DFT results

Calculations on wurtzite-type GaN ((0001) film with ε<sub>xx</sub> = ε<sub>yy</sub> = +2% in the film plane, all dipoles reversed together via the layered hexagonal structure) with LDA (remark: the same calculation in r2SCAN+rVV10 missed its lab check; real films switch at far lower fields) yield an intrinsic coercive field for forward switching, from the steepest slope of the energy path of 39.5 MV/cm and an intrinsic coercive field for backward switching, from the steepest slope of the energy path of 39.5 MV/cm.

With r²SCAN+rVV10, we obtain for Pca2₁ Hf<sub>0.5</sub>Zr<sub>0.5</sub>O<sub>2</sub> with 6.25% Ga on cation sites, compensated by vacancies on 1.56% of O sites (ε = -1% (biaxial), (111) film, Hf<sub>15</sub>Zr<sub>15</sub>Ga<sub>2</sub>O<sub>63</sub> SQS supercell, uniform P reversal along the tetragonal-mediated path) (remark: this method missed its lab check; the tetragonal structure is distorted; real films switch at far lower fields) an intrinsic coercive field for forward switching, from the steepest slope of the energy path of 11.7 MV/cm and an intrinsic coercive field for backward switching, from the steepest slope of the energy path of 5.5 MV/cm.

With PBEsol, we obtain for polar orthorhombic (Pca21) HfO2 with Sn on 3.12% of the cation sites (stress-free, one quasi-random Hf31SnO64 cell, uniform polarization reversal through the tetragonal structure) (remark: the same calculation in r2SCAN+rVV10 missed its lab check; real films switch at far lower fields) an intrinsic coercive field for forward switching, from the steepest slope of the energy path of 17.8 MV/cm and an intrinsic coercive field for backward switching, from the steepest slope of the energy path of 18.7 MV/cm.

Calculations on wurtzite AlN with Y on 16.7% of the cation sites ((0001) film at 0% biaxial strain, one quasi-random Al40Y8N48 cell, uniform polarization reversal through the layered hexagonal structure) with r²SCAN+rVV10 (remark: this method missed its lab check; real films switch at far lower fields) yield an intrinsic coercive field for forward switching, from the steepest slope of the energy path of 33.7 MV/cm and an intrinsic coercive field for backward switching, from the steepest slope of the energy path of 33.2 MV/cm.

Calculations on Pca2₁ ZrO<sub>2</sub> with 3.12% Ba on cation sites, compensated by vacancies on 1.56% of O sites ((111) layer under equibiaxial strain of -3%, one Zr<sub>31</sub>BaO<sub>63</sub> special quasi-random cell, domain-wall-free switching through Pbcm with oxygen displaced across the cation layers) with PBEsol (remark: the same calculation in r2SCAN+rVV10 missed its lab check; real films switch at far lower fields) yield an intrinsic coercive field for forward switching, from the steepest slope of the energy path of 13.3 MV/cm and an intrinsic coercive field for backward switching, from the steepest slope of the energy path of 15.9 MV/cm.

Calculations on Pca2₁ ZrO<sub>2</sub> with 6.25% Y on cation sites, compensated by vacancies on 1.56% of O sites (Zr<sub>30</sub>Y<sub>2</sub>O<sub>63</sub> SQS (one configuration), (001) film strained biaxially by -3%, collective polarization reversal with role reversal of polar and spacer layers) with PBEsol (remark: the same calculation in r2SCAN+rVV10 missed its lab check; real films switch at far lower fields) yield an intrinsic coercive field for forward switching, from the steepest slope of the energy path of 9.7 MV/cm and an intrinsic coercive field for backward switching, from the steepest slope of the energy path of 7.7 MV/cm.

Calculations on polar orthorhombic (Pca21) ZrO2 with Sr on 3.12% of the cation sites and compensating vacancies on 1.56% of the O sites ((111) film at -1% biaxial strain, one quasi-random Zr31SrO63 cell, uniform polarization reversal with oxygen crossing the cation planes, through Pbcm) with PBEsol (remark: the same calculation in r2SCAN+rVV10 missed its lab check; real films switch at far lower fields) yield an intrinsic coercive field for forward switching, from the steepest slope of the energy path of 15.6 MV/cm and an intrinsic coercive field for backward switching, from the steepest slope of the energy path of 15.1 MV/cm.

With r²SCAN+rVV10, we obtain for silicon-doped HfO<sub>2</sub> in the polar Pca2_1 phase, Si on 6.25% of cation sites ((001) layer under equibiaxial strain of -2%, one Hf<sub>30</sub>Si<sub>2</sub>O<sub>64</sub> special quasi-random cell, domain-wall-free switching through Pbcm with oxygen displaced across the cation layers) (remark: this method missed its lab check; real films switch at far lower fields) an intrinsic coercive field for forward switching, from the steepest slope of the energy path of 20.7 MV/cm and an intrinsic coercive field for backward switching, from the steepest slope of the energy path of 19.9 MV/cm.

With r2SCAN, we obtain for polar o-HfO<sub>2</sub> (Pca21) with 12.5% Al on the cation sublattice in adjacent-site clusters and 3.12% compensating vacancies on the O sublattice (homogeneous switching via polar/spacer layer exchange, stress-free Hf<sub>28</sub>Al<sub>4</sub>O<sub>62</sub> cell) (remark: the same calculation in r2SCAN+rVV10 missed its lab check; real films switch at far lower fields) an intrinsic coercive field for forward switching, from the steepest slope of the energy path of 12.2 MV/cm and an intrinsic coercive field for backward switching, from the steepest slope of the energy path of 10.8 MV/cm.

Calculations on polar orthorhombic (Pca21) Hf0.5Zr0.5O2 with In on 6.25% of the cation sites and Ta on 6.25% of the cation sites (stress-free, one quasi-random Hf14Zr14In2Ta2O64 cell, uniform polarization reversal with oxygen crossing the cation planes, through Pbcm) with PBEsol (remark: the same calculation in r2SCAN+rVV10 missed its lab check; real films switch at far lower fields) yield an intrinsic coercive field for forward switching, from the steepest slope of the energy path of 16.3 MV/cm and an intrinsic coercive field for backward switching, from the steepest slope of the energy path of 16.1 MV/cm.

Calculations on gallium-doped wurtzite Al<sub>0.67</sub>Sc<sub>0.33</sub>N (16.7% of cation sites) ((0001)-oriented film at -2% epitaxial strain, biaxial, one Al<sub>24</sub>Sc<sub>16</sub>Ga<sub>8</sub>N<sub>48</sub> special quasirandom structure, uniform switching through the hexagonal layered (h-BN-type) phase) with PBEsol (remark: the same calculation in r2SCAN+rVV10 missed its lab check; real films switch at far lower fields) yield an intrinsic coercive field for forward switching, from the steepest slope of the energy path of 29.2 MV/cm and an intrinsic coercive field for backward switching, from the steepest slope of the energy path of 29.4 MV/cm.

Calculations on ytterbium-doped wurtzite AlN (33.3% of cation sites) (no applied stress, one quasirandom Al<sub>32</sub>Yb<sub>16</sub>N<sub>48</sub> supercell, single-domain homogeneous reversal by way of the h-BN-type structure) with LDA (remark: the same calculation in r2SCAN+rVV10 missed its lab check; real films switch at far lower fields) yield an intrinsic coercive field for forward switching, from the steepest slope of the energy path of 16.7 MV/cm and an intrinsic coercive field for backward switching, from the steepest slope of the energy path of 16.8 MV/cm.

With PBEsol, we obtain for Pca2₁ Hf<sub>0.5</sub>Zr<sub>0.5</sub>O<sub>2</sub> with 3.12% Mg on cation sites, compensated by vacancies on 1.56% of O sites ((111) layer under equibiaxial strain of -1%, one Zr<sub>16</sub>Hf<sub>15</sub>MgO<sub>63</sub> special quasi-random cell, domain-wall-free switching through Pbcm with oxygen displaced across the cation layers) (remark: the same calculation in r2SCAN+rVV10 missed its lab check; real films switch at far lower fields) an intrinsic coercive field for forward switching, from the steepest slope of the energy path of 15.8 MV/cm and an intrinsic coercive field for backward switching, from the steepest slope of the energy path of 15.9 MV/cm.

With LDA, we obtain for Be,O-codoped wurtzite GaN with 4.17% of the cation sites occupied by Be and 4.17% of the anion sites by O (no applied stress, one quasirandom Ga<sub>46</sub>Be<sub>2</sub>N<sub>46</sub>O<sub>2</sub> supercell, single-domain homogeneous reversal by way of the h-BN-type structure) (remark: the same calculation in r2SCAN+rVV10 missed its lab check; real films switch at far lower fields) an intrinsic coercive field for forward switching, from the steepest slope of the energy path of 38.0 MV/cm and an intrinsic coercive field for backward switching, from the steepest slope of the energy path of 37.9 MV/cm.

With r2SCAN, we obtain for charge-compensated Y/Sc co-doped polar orthorhombic Hf<sub>0.5</sub>Zr<sub>0.5</sub>O<sub>2</sub> (Pca2_1) with Y on 6.25% and Sc on 6.25% of cation sites and vacancies on 3.12% of O sites (stress-free, single Hf<sub>14</sub>Zr<sub>14</sub>Y<sub>2</sub>Sc<sub>2</sub>O<sub>62</sub> special quasirandom structure, collective polarization reversal through the Pbcm intermediate with oxygen crossing the cation planes) (remark: the same calculation in r2SCAN+rVV10 missed its lab check; the polar phase is strongly distorted; real films switch at far lower fields) an intrinsic coercive field for forward switching, from the steepest slope of the energy path of 24.6 MV/cm and an intrinsic coercive field for backward switching, from the steepest slope of the energy path of 24.3 MV/cm.

Calculations on wurtzite AlN with Mg on 16.7% of the cation sites and Ta on 8.33% of the cation sites ((0001) film at +3% biaxial strain, one quasi-random Al36Mg8Ta4N48 cell, uniform polarization reversal through the layered hexagonal structure) with r2SCAN (remark: the same calculation in r2SCAN+rVV10 missed its lab check; real films switch at far lower fields) yield an intrinsic coercive field for forward switching, from the steepest slope of the energy path of 15.8 MV/cm and an intrinsic coercive field for backward switching, from the steepest slope of the energy path of 14.4 MV/cm.

With r²SCAN+rVV10, we obtain for cerium-doped HfO<sub>2</sub> in the polar Pca2_1 phase, Ce on 9.38% of cation sites (fully relaxed at zero stress, one Hf<sub>29</sub>Ce<sub>3</sub>O<sub>64</sub> special quasirandom structure, uniform switching path that exchanges the polar and spacer layers) (remark: this method missed its lab check; another path to the same state is lower; real films switch at far lower fields) an intrinsic coercive field for forward switching, from the steepest slope of the energy path of 15.2 MV/cm and an intrinsic coercive field for backward switching, from the steepest slope of the energy path of 15.2 MV/cm.

With r²SCAN+rVV10, we obtain for polar orthorhombic (Pca21) ZrO2 with Zn on 3.12% of the cation sites and compensating vacancies on 1.56% of the O sites (stress-free, one quasi-random Zr31ZnO63 cell, uniform polarization reversal through the tetragonal structure) (remark: this method missed its lab check; real films switch at far lower fields) an intrinsic coercive field for forward switching, from the steepest slope of the energy path of 8.3 MV/cm and an intrinsic coercive field for backward switching, from the steepest slope of the energy path of 6.6 MV/cm.

With r²SCAN+rVV10, we obtain for boron-doped wurtzite AlN (4.17% of cation sites) ((0001)-oriented film at +1% epitaxial strain, biaxial, one Al<sub>46</sub>B<sub>2</sub>N<sub>48</sub> special quasirandom structure, uniform switching through the hexagonal layered (h-BN-type) phase) (remark: this method missed its lab check; real films switch at far lower fields) an intrinsic coercive field for forward switching, from the steepest slope of the energy path of 34.3 MV/cm and an intrinsic coercive field for backward switching, from the steepest slope of the energy path of 34.3 MV/cm.

Calculations on Hf<sub>0.5</sub>Zr<sub>0.5</sub>O<sub>2</sub>:(Nb,N) in the polar Pca2₁ phase, 12.5% cation-site Nb and 6.25% anion-site N (stress-free, single Hf<sub>14</sub>Zr<sub>14</sub>Nb<sub>4</sub>O<sub>60</sub>N<sub>4</sub> special quasirandom structure, collective polarization reversal through the Pbcm intermediate with oxygen crossing the cation planes) with LDA (remark: the same calculation in r2SCAN+rVV10 missed its lab check; real films switch at far lower fields) yield an intrinsic coercive field for forward switching, from the steepest slope of the energy path of 16.4 MV/cm and an intrinsic coercive field for backward switching, from the steepest slope of the energy path of 16.7 MV/cm.

Calculations on polar orthorhombic (Pca21) ZrO2 with Co on 6.25% of the cation sites and compensating vacancies on 3.12% of the O sites (stress-free, one quasi-random Zr30Co2O62 cell, uniform polarization reversal through the tetragonal structure) with r²SCAN+rVV10 (remark: this method missed its lab check; probably an upper bound; real films switch at far lower fields) yield an intrinsic coercive field for forward switching, from the steepest slope of the energy path of 7.0 MV/cm and an intrinsic coercive field for backward switching, from the steepest slope of the energy path of 3.8 MV/cm.

With LDA, we obtain for Pca2₁ ZrO<sub>2</sub> with 6.25% Cr on cation sites, compensated by vacancies on 1.56% of O sites (stress-free, one Zr<sub>30</sub>Cr<sub>2</sub>O<sub>63</sub> SQS, homogeneous ferroelectric reversal along the tetragonal-mediated path) (remark: the same calculation in r2SCAN+rVV10 missed its lab check; real films switch at far lower fields) an intrinsic coercive field for forward switching, from the steepest slope of the energy path of 18.1 MV/cm and an intrinsic coercive field for backward switching, from the steepest slope of the energy path of 8.8 MV/cm.

Calculations on charge-compensated Al/Ti co-doped polar orthorhombic HfO<sub>2</sub> (Pca2_1) with Al on 12.5% and Ti on 6.25% of cation sites and vacancies on 3.12% of O sites (stress-free, one Hf<sub>26</sub>Al<sub>4</sub>Ti<sub>2</sub>O<sub>62</sub> SQS, homogeneous ferroelectric reversal along the tetragonal-mediated path) with r²SCAN+rVV10 (remark: this method missed its lab check; the polar phase is strongly distorted; includes an atom's hop to another site; the tetragonal structure is distorted; real films switch at far lower fields) yield an intrinsic coercive field for forward switching, from the steepest slope of the energy path of 20.0 MV/cm and an intrinsic coercive field for backward switching, from the steepest slope of the energy path of 13.7 MV/cm.

With r²SCAN+rVV10, we obtain for polar orthorhombic (Pca2_1) Hf<sub>0.5</sub>Zr<sub>0.5</sub>O<sub>2</sub>, Ge on 6.25% of cation sites, uncompensated O vacancies on 1.56% of O sites (fully relaxed at zero stress, one Hf<sub>15</sub>Zr<sub>15</sub>Ge<sub>2</sub>O<sub>63</sub> special quasirandom structure, uniform switching path that exchanges the polar and spacer layers) (remark: this method missed its lab check; another path to the same state is lower; real films switch at far lower fields) an intrinsic coercive field for forward switching, from the steepest slope of the energy path of 14.1 MV/cm and an intrinsic coercive field for backward switching, from the steepest slope of the energy path of 15.3 MV/cm.